Calculated properties

Compound & Space group & Case & Method & Remark & H − H$_{pyrite}$ [meV atom⁻¹] \\
\hline
orthorhombic PdTe$_{2}$ & Pbca, orthorhombic & P = 1 GPa & PBE & doubtful & -3.700 \\